DFT results

At the transition-state theory on ωB97M-V//r²SCAN+rVV10 level, the reaction O-H* + Hf(OiPr)4 → O-Hf(OiPr)3* + iPrOH (Hf(OiPr)4 = tetraisopropoxohafnium) at a full inhibitor layer of bis(dimethylamino)dimethylsilane (bound by SiMe2(NMe2)2 + H* → SiC4H12N* + C2H7N; 1.7 per nm²), less one molecule per cell, on amorphous HfO2 with 6.7 OH per nm² (1.19 nm² cell, gas at 10 Pa) (remark: not checked against measurements; crowded by its periodic images; one patch of a glass that a learned potential made; with estimated vibrations) shows a log10 of the net rate per site in s⁻¹, ignoring competing reactions (150 °C) of 4.1, a log10 of the net rate per site in s⁻¹, ignoring competing reactions (250 °C) of 4.1 and a log10 of the net rate per site in s⁻¹, ignoring competing reactions (350 °C) of 4.0.